When Cd_Mg^{×} in CdMgS2 (Pmc21) (32-atom host supercell) is calculated with HSE06 hybrid DFT, the mean radial displacement of the defect's first coordination shell (positive outward) is 0.081 Å and the maximum displacement of a host atom from its unrelaxed position is 0.086 Å.